Simulation summary

Nb4GaGeC2 (P-6m2) / HSE (remark: doubtful: it includes the strain energy of another functional's geometry) / ΔEf: -0.67 eV/atom